First-principles data

With transition-state theory with Eckart tunneling on PBE0-D3(BJ)//ωB97X-D3(BJ), we obtain for the gas-phase protolysis Ir(hfac)(CO)2 + HI → IrI(CO)2 + Hhfac (Hhfac: hexafluoroacetylacetone (enol), hfac: hexafluoroacetylacetonate) (remark: the same calculation in ωB97M-V missed its lab check on rates; a far lower saddle may exist) a log10 k at 100 °C (high-pressure limit, k in cm³ molecule⁻¹ s⁻¹) of -17.1, a log10 k at 200 °C (high-pressure limit, k in cm³ molecule⁻¹ s⁻¹) of -16.5, a log10 k at 300 °C (high-pressure limit, k in cm³ molecule⁻¹ s⁻¹) of -16.1 and a log10 k at 400 °C (high-pressure limit, k in cm³ molecule⁻¹ s⁻¹) of -15.7.
With transition-state theory with Eckart tunneling on PBE0-D3(BJ)//ωB97X-D3(BJ), we obtain for the gas-phase ligand metathesis V(N(CH3)2)4 + SiH2Cl2 ⟶ V(N(CH3)2)3Cl + SiH2ClN(CH3)2 (remark: not checked against measurements; part of the path wasn't followed, so the barrier may be higher) a log10 k at 100 °C (high-pressure limit, k in cm³ molecule⁻¹ s⁻¹) of -20.0, a log10 k at 200 °C (high-pressure limit, k in cm³ molecule⁻¹ s⁻¹) of -19.2, a log10 k at 300 °C (high-pressure limit, k in cm³ molecule⁻¹ s⁻¹) of -18.6 and a log10 k at 400 °C (high-pressure limit, k in cm³ molecule⁻¹ s⁻¹) of -18.2.
With transition-state theory with Eckart tunneling on r2SCAN-D4//ωB97X-D3(BJ), we obtain for the vapor-phase ligand metathesis of TaF5 with BBr3 giving TaBrF4 and BBr2F (remark: not checked against measurements; part of the path wasn't followed, so the barrier may be higher; overstated, as the saddle lies below the reactants) a log10 k at 100 °C (high-pressure limit, k in cm³ molecule⁻¹ s⁻¹) of -14.3, a log10 k at 200 °C (high-pressure limit, k in cm³ molecule⁻¹ s⁻¹) of -14.4, a log10 k at 300 °C (high-pressure limit, k in cm³ molecule⁻¹ s⁻¹) of -14.5 and a log10 k at 400 °C (high-pressure limit, k in cm³ molecule⁻¹ s⁻¹) of -14.5.
Calculations on the oxidative addition [Ir(Me-amd)(CO)2] + HI → [IrH(Me-amd)I(CO)2] in the gas phase (Me-amd: N,N'-dimethylacetamidinate) with transition-state theory with Eckart tunneling on r2SCAN-D4//ωB97X-D3(BJ) (remark: the same calculation in ωB97M-V missed its lab check on rates; overstated, as the saddle lies below the reactants; may be far slower at low pressure) yield a log10 k at 100 °C (high-pressure limit, k in cm³ molecule⁻¹ s⁻¹) of -11.1, a log10 k at 200 °C (high-pressure limit, k in cm³ molecule⁻¹ s⁻¹) of -11.7, a log10 k at 300 °C (high-pressure limit, k in cm³ molecule⁻¹ s⁻¹) of -12.1 and a log10 k at 400 °C (high-pressure limit, k in cm³ molecule⁻¹ s⁻¹) of -12.3.
Calculations on the gas-phase abstraction Sc(Me-amd)3 + CH3 → Sc(CH3NC(CH2)NCH3)(Me-amd)2 + CH4 (Me-amd: N,N'-dimethylacetamidinate) with transition-state theory with Eckart tunneling on ωB97M-V//ωB97X-D3(BJ) (remark: not checked against measurements) yield a log10 k at 100 °C (high-pressure limit, k in cm³ molecule⁻¹ s⁻¹) of -18.3, a log10 k at 200 °C (high-pressure limit, k in cm³ molecule⁻¹ s⁻¹) of -17.4, a log10 k at 300 °C (high-pressure limit, k in cm³ molecule⁻¹ s⁻¹) of -16.7 and a log10 k at 400 °C (high-pressure limit, k in cm³ molecule⁻¹ s⁻¹) of -16.2.
Calculations on the gas-phase reaction MoO2(acac)2 + SiH(NH2)3 → MoH(O)(OSi(NH2)3)(acac)2 (second reactant: a molecular model of a hydride on nitride; surface modeled: silicon nitride; acac: acetylacetonate) with transition-state theory with Eckart tunneling on r2SCAN-D4//ωB97X-D3(BJ) (remark: not checked against measurements) yield a log10 k at 100 °C (high-pressure limit, k in cm³ molecule⁻¹ s⁻¹) of -25.9, a log10 k at 200 °C (high-pressure limit, k in cm³ molecule⁻¹ s⁻¹) of -24.0, a log10 k at 300 °C (high-pressure limit, k in cm³ molecule⁻¹ s⁻¹) of -22.7 and a log10 k at 400 °C (high-pressure limit, k in cm³ molecule⁻¹ s⁻¹) of -21.8.
With transition-state theory with Eckart tunneling on ωB97M-V//ωB97X-D3(BJ), we obtain for the gas-phase ligand-exchange reaction Ta(CH3)3Cl2 + SiH3N(CH3)2 → Ta(N(CH3)2)(CH3)3Cl + SiH3Cl (remark: not checked against measurements) a log10 k at 100 °C (high-pressure limit, k in cm³ molecule⁻¹ s⁻¹) of -27.0, a log10 k at 200 °C (high-pressure limit, k in cm³ molecule⁻¹ s⁻¹) of -24.7, a log10 k at 300 °C (high-pressure limit, k in cm³ molecule⁻¹ s⁻¹) of -23.2 and a log10 k at 400 °C (high-pressure limit, k in cm³ molecule⁻¹ s⁻¹) of -22.1.
With transition-state theory with Eckart tunneling on PW6B95-D3(BJ)//ωB97X-D3(BJ), we obtain for the abstraction reaction IrCl(CO)3 + SiCl3 → Ir(CO)3 + SiCl4 in the gas phase (remark: not checked against measurements; overstated, as the saddle lies below the reactants; strong spin-orbit coupling is left out) a log10 k at 100 °C (high-pressure limit, k in cm³ molecule⁻¹ s⁻¹) of -9.7, a log10 k at 200 °C (high-pressure limit, k in cm³ molecule⁻¹ s⁻¹) of -10.3, a log10 k at 300 °C (high-pressure limit, k in cm³ molecule⁻¹ s⁻¹) of -11.3 and a log10 k at 400 °C (high-pressure limit, k in cm³ molecule⁻¹ s⁻¹) of -11.9.
Calculations on WBr5 + (CH3)2NNH2 → W(CH3N(CH3)NH)Br4 + HBr (protonolysis, gas phase) with transition-state theory with Eckart tunneling on r2SCAN-D4//ωB97X-D3(BJ) (remark: the same calculation in ωB97M-V missed its lab check on rates; overstated, as the saddle lies below the reactants; strong spin-orbit coupling is left out) yield a log10 k at 100 °C (high-pressure limit, k in cm³ molecule⁻¹ s⁻¹) of -12.3, a log10 k at 200 °C (high-pressure limit, k in cm³ molecule⁻¹ s⁻¹) of -13.1, a log10 k at 300 °C (high-pressure limit, k in cm³ molecule⁻¹ s⁻¹) of -13.6 and a log10 k at 400 °C (high-pressure limit, k in cm³ molecule⁻¹ s⁻¹) of -13.9.
Calculations on the gas-phase protolysis ReCl5 + H2O2 → Re(OOH)Cl4 + HCl with transition-state theory with Eckart tunneling on PBE0-D3(BJ)//ωB97X-D3(BJ) (remark: the same calculation in ωB97M-V missed its lab check on rates; strong spin-orbit coupling is left out) yield a log10 k at 100 °C (high-pressure limit, k in cm³ molecule⁻¹ s⁻¹) of -15.6, a log10 k at 200 °C (high-pressure limit, k in cm³ molecule⁻¹ s⁻¹) of -15.3, a log10 k at 300 °C (high-pressure limit, k in cm³ molecule⁻¹ s⁻¹) of -15.1 and a log10 k at 400 °C (high-pressure limit, k in cm³ molecule⁻¹ s⁻¹) of -14.9.
Calculations on the gas-phase ligand-exchange reaction Sn(CH3)4 + SiH3N(CH3)2 → Sn(N(CH3)2)(CH3)3 + SiH3CH3 with transition-state theory with Eckart tunneling on PBE0-D3(BJ)//ωB97X-D3(BJ) (remark: not checked against measurements) yield a log10 k at 100 °C (high-pressure limit, k in cm³ molecule⁻¹ s⁻¹) of -39.2, a log10 k at 200 °C (high-pressure limit, k in cm³ molecule⁻¹ s⁻¹) of -34.3, a log10 k at 300 °C (high-pressure limit, k in cm³ molecule⁻¹ s⁻¹) of -31.1 and a log10 k at 400 °C (high-pressure limit, k in cm³ molecule⁻¹ s⁻¹) of -28.8.
Calculations on the gas-phase oxidative addition Ir(acac)(COD) + SiH2Cl2 → Ir(SiH2Cl)(acac)(COD)Cl (acac: acetylacetonate, cod: 1,5-cyclooctadiene) with transition-state theory with Eckart tunneling on PW6B95-D3(BJ)//ωB97X-D3(BJ) (remark: the same calculation in ωB97M-V missed its lab check on rates; may be far slower at low pressure) yield a log10 k at 100 °C (high-pressure limit, k in cm³ molecule⁻¹ s⁻¹) of -21.1, a log10 k at 200 °C (high-pressure limit, k in cm³ molecule⁻¹ s⁻¹) of -20.0, a log10 k at 300 °C (high-pressure limit, k in cm³ molecule⁻¹ s⁻¹) of -19.3 and a log10 k at 400 °C (high-pressure limit, k in cm³ molecule⁻¹ s⁻¹) of -18.8.
Calculations on the gas-phase insertion Ti(N(CH3)2)2Cl2 + SiCl2 → Ti(N(CH3)2)2(SiCl3)Cl with transition-state theory with Eckart tunneling on PW6B95-D3(BJ)//ωB97X-D3(BJ) (remark: the same calculation in ωB97M-V missed its lab check on rates; overstated, as the saddle lies below the reactants; may be far slower at low pressure) yield a log10 k at 100 °C (high-pressure limit, k in cm³ molecule⁻¹ s⁻¹) of -10.1, a log10 k at 200 °C (high-pressure limit, k in cm³ molecule⁻¹ s⁻¹) of -11.2, a log10 k at 300 °C (high-pressure limit, k in cm³ molecule⁻¹ s⁻¹) of -12.0 and a log10 k at 400 °C (high-pressure limit, k in cm³ molecule⁻¹ s⁻¹) of -12.5.
Calculations on the gas-phase reaction WF6 + PH3 → W(PH2)F5 + HF with transition-state theory with Eckart tunneling on ωB97M-V//ωB97X-D3(BJ) (remark: this method missed its lab check on rates) yield a log10 k at 100 °C (high-pressure limit, k in cm³ molecule⁻¹ s⁻¹) of -37.3, a log10 k at 200 °C (high-pressure limit, k in cm³ molecule⁻¹ s⁻¹) of -32.2, a log10 k at 300 °C (high-pressure limit, k in cm³ molecule⁻¹ s⁻¹) of -28.8 and a log10 k at 400 °C (high-pressure limit, k in cm³ molecule⁻¹ s⁻¹) of -26.4.
With transition-state theory with Eckart tunneling on PW6B95-D3(BJ)//ωB97X-D3(BJ), we obtain for the gas-phase protolysis BBr3 + CH3CH2OH → BBr2OCH2CH3 + HBr (remark: the same calculation in ωB97M-V missed its lab check on rates) a log10 k at 100 °C (high-pressure limit, k in cm³ molecule⁻¹ s⁻¹) of -15.7, a log10 k at 200 °C (high-pressure limit, k in cm³ molecule⁻¹ s⁻¹) of -15.5, a log10 k at 300 °C (high-pressure limit, k in cm³ molecule⁻¹ s⁻¹) of -15.4 and a log10 k at 400 °C (high-pressure limit, k in cm³ molecule⁻¹ s⁻¹) of -15.2.
With transition-state theory with Eckart tunneling on ωB97M-V//ωB97X-D3(BJ), we obtain for the gas-phase ligand exchange RhF6 + SiCl4 → RhClF5 + SiCl3F (remark: not checked against measurements; in ωB97M-V at 300 °C it's limited by collisions, so only an upper bound; overstated, as the saddle lies below the reactants; a second search found a slower path, over a saddle) a log10 k at 100 °C (high-pressure limit, k in cm³ molecule⁻¹ s⁻¹) of -9.6, a log10 k at 200 °C (high-pressure limit, k in cm³ molecule⁻¹ s⁻¹) of -9.6, a log10 k at 300 °C (high-pressure limit, k in cm³ molecule⁻¹ s⁻¹) of -9.6 and a log10 k at 400 °C (high-pressure limit, k in cm³ molecule⁻¹ s⁻¹) of -9.6.